crystal; space group; case; theory; remark; result
Au1 Sn1; No. 194; NiAs-type, (0001)[2-1-10] shear, other stress components relaxed; RPBE; past the first instability in r2SCAN; "true shear stress (at 17.5% shear strain) 2.77 GPa; true shear stress (at 21% shear strain) 2.98 GPa; true shear stress (at 22.8% shear strain) 2.96 GPa; true shear stress (at 24.5% shear strain) 2.80 GPa"
bare W(110) surface; -; reaction CCTBA → CO* + C11H10Co2O5* (dissociative adsorption), in-plane supercell area 1.13 nm²; rev-vdW-DF2//r2SCAN+rVV10; not checked against measurements; "reaction energy (from the separated reactants to the product) -5.25 eV; reaction energy (from the separated reactants to the product, at the best site found) -7.90 eV"
a shorted capacitor of tetragonal (P4mm) PbZr0.5Ti0.5O3 (001) between Ir(001) electrodes; -; 16 cation planes thick, ending in (Zr,Ti)O2 below and PbO above, ordered alloy, fcc Ir strained to fit the film, abrupt single-domain model, polarized toward the top interface, planes counted from the interface that the polarization points away from; r2SCAN+rVV10; not checked against measurements; "mean cation Bader charge in cation plane 13 2.45 e; mean cation Bader charge in cation plane 14 1.40 e; mean cation Bader charge in cation plane 15 2.46 e; mean cation Bader charge in cation plane 16 1.06 e"
interstitial H in the HfSiO4/Si(001) interface region; -; HfSiO4/Si(001) interface 1 (upper Si face), 0.2 Å into the a-HfSiO4, bound to 1 Si in the +1 charge state and 1 Si in the -1 state; HISS; "one site in one model; one charge is only metastable; not converged with the cell's size; its depth differs with its charge; the same calculation in HSE06 missed its lab check"; transition level above valence band of Si (+1/-1) 1.52 eV
gas-phase ligand exchange Pt(CH3)2(cod) + GeH4 → PtH(CH3)(cod) + GeH3CH3; -; cod: 1,5-cyclooctadiene; ωB97M-V//ωB97X-D3(BJ); not checked against measurements; transition-state enthalpy at 298 K (relative to the separated reactants, singlet path, step 1 of 2) 57.4 kJ/mol
titanium; No. 194; He bound to a monovacancy, He in 3-fold Ti coordination; DFT (r2SCAN); -; "shortest He-Ti distance 1.98 Å; distance of He from the nearest ideal Ti site (a vacated one) 0.92 Å"
wurtzite AlN; P63mc; Ti on Al's site next to interstitial H, charge +1, spin 1/2, about Cs symmetry, nucleus: Al with 4 N at 1.86 to 1.98 Å and 1 H at 2.08 Å, 3.07 Å from the atom with the most spin; PBEsol on HSE06 geometries; "this charge is never the stable one; the isotropic part lacks core polarization"; "isotropic ²⁷Al hyperfine coupling a 10.6 MHz; axial ²⁷Al hyperfine coupling b (A∥ = a + 2b) 0.39 MHz"
gas-phase metathesis reaction Sb(N(CH3)2)3 + Al(CH3)3 ⟶ Sb(N(CH3)2)2(CH3) + Al(N(CH3)2)(CH3)2; -; -; ωB97X-D3(BJ); -; "Sb-N distance (reacting bond in the first reactant) 2.01 Å; Sb-N Mayer bond order (reacting bond in the first reactant) 0.89; Hirshfeld charge on the Sb in the first reactant 0.45 e; Al-C distance (reacting bond in the second reactant) 1.96 Å; Al-C Mayer bond order (reacting bond in the second reactant) 1.05; Hirshfeld charge on the Al in the second reactant 0.59 e"
amorphous WO3; -; reaction W-O + HCl → W-Cl + H-O of one molecule with one W-O bond, at one 1.69 Å bond picked as typical, with the attacked W bonded to 5 O, and the leaving O to 1 W; r2SCAN+rVV10; "a learned potential made the glass; its cells are open ones, with large voids; the attacked bond doesn't fully break"; "zero-point correction to the transition-state energy (relative to the free gas and the empty glass) -0.01 eV; zero-point correction to the reaction energy (from the free gas and the empty glass) 0.15 eV"
bare InAs(110) surface; -; reaction P (adatom) + As (top layer) → P (top layer) + As (adatom) (incorporation of an adatom), in-plane supercell area 1.57 nm²; HSE06-D3(BJ)//r2SCAN+rVV10; not checked against measurements; incorporation energy (negative if favourable) -0.04 eV
aqueous [WO(C6H4O2)(OH)(H2O)2] complex; -; "distorted octahedral, doublet, ligand bound by 2 phenolic O; ligand, in any protonation state: catecholate"; ωB97M-V/SMD//B3LYP-D4 with no outer waters; -; "lowest Wiberg bond order from W to the ligand's phenolic O 0.58; highest Wiberg bond order from W to the ligand's phenolic O 0.69; Wiberg bond order from W to oxo 1.76; Wiberg bond order from W to hydroxide 0.73; lowest Wiberg bond order from W to water 0.20; highest Wiberg bond order from W to water 0.34"
monoclinic P21/c ZrO2 co-doped with Ca (6.25%) and Nb (12.5%) on the cation sublattice; -; fully relaxed, single Zr26Nb4Ca2O64 SQS; DFT (LDA); not checked against measurements; mean optical permittivity 5.42
hafnon (hafnium orthosilicate); -; Si–H complex (Si_Hf–H_i), charge -1, atom: Si with 1 H at 1.40 Å and 3 O at 1.67 to 1.72 Å, part of the defect; HSE06 ΔSCF on r2SCAN geometries; "such values missed their lab check; the frozen core may make Si's shifts 10 to 20% too large"; core-level Si 2p binding-energy shift (relative to the perfect crystal) 0.03 eV
rutile titania; No. 136; Al–Ga complex (Al_Ti–Ga_Ti), charge -1, spin 1/2, about C1 symmetry, nucleus: Ti with 6 O at 1.82 to 2.19 Å, 2.19 Å from the atom with the most spin; r2SCAN on HSE06 geometries; this charge is never the stable one; "quadrupole coupling eQVzz/h of ⁴⁷Ti -13.8 MHz; net spin on the atom (in its Voronoi cell) -0.019 electrons"
clean Si(001)-2×1, with its top layer of Ge; -; "reaction Sb (second layer) + Ge (top layer) → Sb (top layer) + Ge (second layer) (direct exchange between the top two layers; the two bonded atoms swap places directly, with no adatom or vacancy to help), 2.36 nm² cell"; rev-vdW-DF2//r2SCAN+rVV10; "not checked against measurements; its electronic state is in doubt"; "activation barrier (largest rise from a minimum to a saddle) 0.90 eV; reverse barrier (largest rise from a minimum to a saddle) 1.43 eV"
monoclinic HfO2; P21/c; C on O's site next to W on Hf's site, charge 0, on the O site with 3 Hf at 2.04 to 2.14 Å; DFT (r2SCAN); -; "Bader charge of O (mean over 2 atoms 2.2 Å from the defect's centre) -1.25 e; Bader charge of O (one atom 2.3 Å from the defect's centre) -1.31 e; Bader charge of O (one atom 2.5 Å from the defect's centre) -1.31 e; Bader charge of O (one atom 2.7 Å from the defect's centre) -1.32 e; Bader charge of Hf (one atom 2.7 Å from the defect's centre) 2.59 e; Bader charge of Hf (one atom 3.0 Å from the defect's centre) 2.56 e"
initially bare Al(110), then modified (added O: 1.1 per nm²); -; recoil ejection of AlO from the surface, kick along the outward normal to the group AlO as a whole with ligands that it shared with its neighbours, which has 6 Al-Al and 2 O-Al bonds to the surface and whose Al lies 0.43 Å below the highest atom, 0.90 nm² cell at 0 K, one trajectory after a recoil of 6.105 eV, the departing fragment being the kicked atoms with any ligands that hung on them, less any that have broken away; r2SCAN molecular dynamics; -; "force pulling the departing fragment back (at 103.42 fs) -1.40 eV/Å; force pulling the departing fragment back (at 127.47 fs) 1.45 eV/Å; force pulling the departing fragment back (at 186.27 fs) 0.04 eV/Å"
4H-silicon carbide; No. 186; As–Ti complex (As_Si–Ti_Si), 4H polytype, charge 0, spin 1/2, on the hexagonal site of Si and the quasi-cubic site of Si, about Cs symmetry, nucleus: As with 4 C at 1.89 to 1.94 Å, part of the defect, 3.2 Å from the atom with the most spin; hybrid DFT (HSE06); "the isotropic part lacks core polarization; in a test radical the isotropic part was over 25% off the all-electron value"; "isotropic ⁷⁵As hyperfine coupling a 273 MHz; axial ⁷⁵As hyperfine coupling b (A∥ = a + 2b) 6.08 MHz"
alpha-aluminium oxide; No. 167; interstitial Ni, total magnetic moment 0 μB for q = 0 and 1 μB for q = -1; DD-r2SCAN + one-dimensional multiphonon theory with HSE06 coupling; "one charge is never the lowest (negative U); from an extrapolated curve; such values missed their lab check badly, and real capture can be far faster"; direct multiphonon capture cross-section at 300 K (electron capture at charge 0) 6.8e-15 cm²
1T-TiS2 monolayer, free-standing, with one top-side S point vacancy and one Zr atom; -; as adsorbed, incident from above; r2SCAN+rVV10; "this method missed its lab check; the atom pulls one of the sheet's from its place"; height above the sheet's mid-plane 2.34 Å
elemental silver; No. 225; copper on a silver site at a coherent twin boundary (CTB) on (111), relative to the bulk site; r2SCAN (VASP); not checked against measurements; "site energy (0.0 Å from the fault's middle, in hexagonal stacking) 0.002 eV; site energy (2.4 Å from the fault's middle, in cubic stacking) 0.003 eV; site energy (4.8 Å from the fault's middle, in cubic stacking) -0.001 eV"
MoSi2; I4/mmm; cleavage through a sheet of Mn on Mo sites in the (001) plane, C11b structure, 2.44 Mn per nm² or 1 per 4 primitive cells of the plane, neutral cell, cut between atomic planes 1.33 Å apart, with Si outermost on both sides; DFT (r2SCAN); not checked against measurements; "change in the relaxed work of separation per Mn atom (its segregation energy from the crystal to the new surface, negative if it embrittles) -0.61 eV; relative change in the relaxed work of separation (from the pure crystal's) -4.9 %; relaxed work of separation (both faces together) 4.69 J/m²"
dimerized Ge(100) (2×1) fully covered by OH/H pairs, one per dimer, with the OH groups in line along one side of the row; -; O atom (bonded to 2 Ge of the surface) of reacted O3 (split into O (on Ge) and O2 (on Ge)), adsorbed at a surface density of 0.78 × 10¹⁴ per cm²; PBEsol ΔSCF on r2SCAN+rVV10 geometries; "not checked against measurements; other products may be lower"; core-level O 1s binding-energy shift (relative to O bonded to O in gaseous O3) -6.68 eV
interstitial H2O (molecular or as 2 OH) in low-density amorphous InGaZnO4 (ρ = 5.53 g/cm³); -; at a site beside a void where it rests at charge 0 as two hydroxyls, with O bonded to Zn at 1.96 Å, Zn at 2.00 Å, Zn at 2.02 Å, and O bonded to Zn at 2.00 Å, In at 2.11 Å; DFT (r2SCAN); "a learned potential made the glass; not checked against measurements, and a related check on crystals missed; one site in one model; includes a lasting rearrangement of the glass"; energy as two hydroxyls less that as the whole molecule -1.04 eV